DFT results

Task: estimate the HSEsol result for SnSrS₂ in P4/mmm.
Answer: volume 25.3 Å³ per atom

Q: What does LMBJ give for RbAg2H3 in Immm?
A: The hole mass (harmonic mean over directions) is 0.697 m_e.

Task: estimate the r2SCAN result for WGe2 in I4/mmm (+1% uniaxial strain along [110], other dimensions held) (remark: without LO-TO splitting).
Answer: highest zone-center phonon 270 cm⁻¹

Task: estimate the MACE-MPA-0 (machine-learned potential) result for ordered Ba₀.₅Sr₀.₅ZrO₃ in Imm2 (on the lattice of BaSrPb2O6) (remark: without LO-TO splitting).
Answer: highest zone-center phonon 681 cm⁻¹

Task: estimate the r2SCAN+rVV10 result for Ru₂LaZnGe₂ in P4mm.
Answer: volume 19.2 Å³ per atom

Task: estimate the PBEsol result for BaYZn3Ag in Cc.
Answer: density of states within about 0.4 eV of the Fermi level 0.746 states/eV per atom, highest zone-centre vibration of the computed cell 179.6 cm⁻¹ and energy of mixing from BaYZn4 and BaYAg4 in the Immm structure -2.487 meV/atom

Task: estimate the rMGGAC result for TlYSTe in R3m.
Answer: hole mass (harmonic mean over directions) 0.349 m_e

Task: estimate the HSE12s result for SrZrCo2 in P4/mmm (remark: doubtful).
Answer: lowest optical phonon at the zone centre (negative if imaginary) 80.86 cm⁻¹

Task: estimate the r2SCAN result for CuIrW in P4/nmm.
Answer: formation energy -0.02 eV per atom

Q: What does HSE12s give for HgMn₃Te₄ in P1?
A: The magnetic moment is 0.00 μB per atom.

Task: estimate the HSE06 result for AlHg₂ in P2₁/m (remark: doubtful: it relaxed to a cell whose proportions differ from the given one's by over 8%).
Answer: calculated band gap 0.00 eV

Q: What does r2SCAN give for CuSrSi in I4₁md?
A: The lowest optical phonon at the zone centre (negative if imaginary) is 102.8 cm⁻¹.

Task: estimate the MGGAC result for NiPdGe in P4/nmm (-0.75% biaxial strain in the (110) plane).
Answer: density of states within about 0.2 eV of the Fermi level 0.160 states/eV per atom

Q: What does r2SCAN give for AlInCdO₄ in Imma (remark: without LO-TO splitting)?
A: The highest zone-center phonon is 672 cm⁻¹.

Q: What does r2SCAN give for Ba₂RbO₆At in R-3?
A: The lowest optical phonon at the zone centre (negative if imaginary) is 69.62 cm⁻¹, the mean electronic relative permittivity is 3.486, the long-wavelength refractive index (mean over directions) is 1.867 and the birefringence (extraordinary less ordinary index) is 0.001.

Q: What does rigid-ion Morse (force field) give for ordered Mg₀.₇₅Zn₀.₂₅O in C2/m?
A: The volume is 9.4 Å³ per atom.